{"formula": "clean α-Al2O3(0001) surface", "case": "top Al atom (originally bonded to 3 O) carrying 1 Me2amd (the surface has 1 H on its O atoms; Me2amd = N,N'-dimethylacetamidinate), 1.37 nm² surface cell", "xc": "r²SCAN+rVV10", "remark": "a state may be metastable", "Bader charge of the Al atom [e]": 2.56, "total Bader charge of the ligands [e]": -0.82, "outward displacement of the Al atom [Å]": 0.72, "length of the Al atom's shortest bond to the surface [Å]": 1.71, "number of the Al atom's remaining bonds to the surface": 3}
{"formula": "In-doped rocksalt AlN with 8.33% of the cation sites substituted", "case": "fully relaxed Al44In4N48 supercell, one special quasi-random structure", "xc": "HSE06 on r²SCAN+rVV10 geometries", "remark": "the same calculation in r2SCAN+rVV10 missed its lab check", "energy relative to the wurtzite phase [meV per formula unit]": 382.0}
{"formula": "amorphous Ga-Zn oxide (Ga:Zn = 5:1)", "case": "Ga atom (neighbours O at 1.78, 1.84, 1.90 and 1.91 Å; nearest metal Ga at 2.92 Å; 4.43 Å from the defect) at an O vacancy (charge +1; the missing O was bonded to 3 Ga; nearest metals Ga at 1.5 Å, Ga at 1.9 Å, Ga at 2.2 Å, Ga at 3.2 Å and Ga at 3.6 Å)", "xc": "LAK on r²SCAN geometries", "remark": "not checked against measurements; a learned potential made the glass; the isotropic part lacks core polarization; this form is never the stable one in HSE06", "isotropic ⁶⁹Ga hyperfine coupling [MHz]": 17.4, "principal ⁶⁹Ga hyperfine value (smallest in size) [MHz]": 15.3, "principal ⁶⁹Ga hyperfine value (middle in size) [MHz]": 15.9, "principal ⁶⁹Ga hyperfine value (largest in size) [MHz]": 21.0}
{"formula": "Sc-substituted GaN in the layered hexagonal phase, kept flat, with Sc at 41.7% cation-site occupancy", "case": "Ga28Sc20N48 SQS supercell, one configuration, coherent with wurtzite (0001) at -3% biaxial strain", "xc": "r²SCAN", "remark": "not checked against measurements", "energy relative to the wurtzite film [meV per formula unit]": 459.0}